First-principles data

* A15 trichromium silicide, Na replacing Cr, 1 in every 24 substituted: SevenNet-l3i5 (machine-learned potential) substitutional energy 3.66 eV
* Rb$_3$LuF$_6$ (rubidium lutetium fluoride) (C2/m, #12), Br replacing F (3-fold site), 1 in every 18 substituted: PBEsol substitutional energy 2.29 eV
* aluminum antimonide, Fe replacing Al, 1 in every 27 substituted: r2SCAN+rVV10 (remark: doubtful) substitutional energy 1.89 eV
* chalcopyrite zinc tin arsenide, Pt replacing Sn, 1 in every 8 substituted: HSE06 (remark: doubtful) substitutional energy 1.39 eV
* Ti-Rh-Cu compound TiRhCu$_2$ (I4/mmm, #139), Hf replacing Ti, 1 in every 9 substituted: PBEsol substitutional energy -0.23 eV
* Hf3Ge2 (P4/mbm), Ta substituting for Hf (6-fold site), 1 in 18: PBEsol substitutional energy 0.67 eV
* kesterite Cu$_2$ZnGeTe$_4$, Sn replacing Cu (site 1 of 2), 1 in every 10 substituted: vdW-DF3-opt2 (remark: doubtful: it includes the strain energy of another functional's geometry) substitutional energy 1.10 eV
* Ge$_4$Si$_5$C$_3$ (P3m1, #156), Sb replacing Ge (site 1 of 4), 1 in every 12 substituted: r2SCAN substitutional energy 0.75 eV
* Ca2In8Ga (Cmmm), Cd substituting for In (site 3 of 3), 1 in 24: r2SCAN substitutional energy 0.03 eV
* β-mercury sulfide, Pt replacing Hg, 1 in every 16 substituted: MACE-MPA-0 (machine-learned potential) substitutional energy 0.87 eV
* AgNCO (P2$_1$/m, #11), Mg replacing Ag, 1 in every 8 substituted: PET-MAD-S 1.6 (machine-learned potential) (remark: doubtful: it includes the strain energy of another functional's geometry) substitutional energy -2.85 eV
* ilmenite-type ZnSnO3 (R-3), Sc substituting for Zn, 1 in 8: optB88-vdW (remark: doubtful: it includes the strain energy of another functional's geometry) substitutional energy -4.69 eV
* AgPb$_2$ClBr$_4$ (C2/m, #12), Sn replacing Pb, 1 in every 6 substituted: LAK (remark: doubtful: it includes the strain energy of another functional's geometry) substitutional energy 0.97 eV
* Sc$_5$Sb$_3$S (P$\bar{3}$1m, #162), N replacing S, 1 in every 6 substituted: PET-OMat-S (machine-learned potential) substitutional energy 0.59 eV
* Cu-Zn-Bi compound CuZnBi, Sn replacing Bi in a sheet, 1 in every 8 substituted: PBEsol substitutional energy 0.12 eV
* magnesium boron nitride (P4/mmm, #123), Li replacing Mg (4-fold site), 1 in every 24 substituted: PET-OMat-S (machine-learned potential) substitutional energy 1.32 eV